hybrid DFT (HSE06) gives BaCrO4 (space group I41/a) (at 2.5 GPa) a calculated E$_g$^dir of 4.196 eV and a m$_h$* (harmonic average over directions) of 2.235 m₀. Experimentally, BaCrO4 (Pnma) at ambient pressure has a band gap of 2.6 eV.

HSE06+D3 gives C4H20B4Cl2N2O6 (space group P-1) (at 1 GPa) a calculated E$_g$^dir of 5.412 eV.